Computed values

1. (2,4-dimethylpentadienyl)(ethylcyclopentadienyl)ruthenium adsorbed on β-Si3N4(0001) with 6.0 NH2 and 6.0 NH per nm², 0.67 intact molecules per nm²: HSE06-D3//r²SCAN+rVV10 (remark: not checked against measurements) adsorption energy, negative when adsorption is favourable -0.80 eV
2. AlHMe2 adsorbed on hydroxylated monoclinic ZrO2(-111), with 4.5 bridging OH per nm², 0.75 intact molecules per nm²: HSE06-D3//r²SCAN+rVV10 (remark: not checked against measurements; counts from the monomer, though the vapour can be largely dimers; a bond of the surface opens) adsorption energy, negative when adsorption is favourable -2.93 eV
3. BuNH2 adsorbed on bare monoclinic WO3(001), coverage 0.92 per nm², intact: HSE06-D3//r²SCAN+rVV10 adsorption energy, negative when adsorption is favourable -1.73 eV
4. AlMe2Cl adsorbed on fluorinated anatase TiO2(001), with 4.7 terminal F per nm², 0.78 intact molecules per nm²: rev-vdW-DF2//r²SCAN+rVV10 (remark: not checked against measurements; the real surface's reconstruction is left out; counts from the monomer, though the vapour can be largely dimers) adsorption energy, negative when adsorption is favourable -1.36 eV
5. O3 on chlorine-terminated monoclinic HfO2(-111) with terminal and bridging Cl densities of 2.3 and 6.9 per nm², 0.76 intact molecules per nm²: HSE06-D3//r²SCAN+rVV10 (remark: not checked against measurements; at best metastable, as a reacted form is lower in r2SCAN+rVV10) adsorption energy, negative when adsorption is favourable -0.18 eV
6. Ru(C2H5)Cp(CO)2 adsorbed on Ru(0001) precovered with 5.0 C2H5 per nm², 1.59 nm² cell: optB88-vdW//rev-vdW-DF2 (remark: the same calculation in rev-vdW-DF2 missed its lab check on clean surfaces; the layer rearranges into a higher form than its reference, and a lower one may exist; the search may have missed a lower arrangement of the layer) surface binding energy of the adsorbate, E_b (negative if bound) -1.37 eV
7. ZnEt2 adsorbed on α-cristobalite SiO2(101) with 2.4 OSiMe3 and 2.4 OH per nm², 0.61 intact molecules per nm²: CCSD(T)-corrected RPA+rSE//r²SCAN+rVV10 (remark: not checked against measurements; the cluster correction is less sure than usual; distant slab atoms move, so it may depend on the cell's size; one of several forms of this termination) adsorption energy, negative when adsorption is favourable -0.79 eV
8. C2H6 adsorbed on the Si-terminated NiSi2(111) surface: optB88-vdW//rev-vdW-DF2 (remark: the same calculation in rev-vdW-DF2 missed its lab check) surface binding energy of the adsorbate, E_b (negative if bound) -0.26 eV, energy of formation from CH4(g) and H2(g) 0.45 eV
9. N adsorbed on Si(100)-(2×1):F, one F per dimer atom, at an adsorbate coverage of 0.85 per square nanometre: RPBE-D3//r²SCAN+rVV10 (remark: not checked against measurements; the gap nearly closes, so it's sensitive to the cell and method; a bond of the surface opens) adsorption energy, negative when adsorption is favourable -5.26 eV, energy of adsorption from half an isolated N2 molecule -0.21 eV
10. (2,4-dimethylpentadienyl)(ethylcyclopentadienyl)ruthenium adsorbed on Si0.5Ge0.5(100)-(2×1), with one H on each dimer atom, 0.82 intact molecules per nm²: HSE06-D3//r²SCAN+rVV10 (remark: not checked against measurements; one random arrangement of the alloy) adsorption energy, negative when adsorption is favourable -0.76 eV
11. TMA/GaP(110) (clean surface), 0.80 intact molecules per nm²: HSE06-D3//r²SCAN+rVV10 (remark: the same calculation in r2SCAN+rVV10 missed its lab check; counts from the monomer, though the vapour can be largely dimers) adsorption energy, negative when adsorption is favourable -1.59 eV
12. MoOI2* on the Si-terminated hexagonal MoSi2(10-11) surface: optB88-vdW//rev-vdW-DF2 (remark: the same calculation in rev-vdW-DF2 missed its lab check) surface binding energy of the adsorbate, E_b (negative if bound) -4.70 eV, E_f (vs. Mo(s), HI(g), H2O(g), H2(g)) -4.04 eV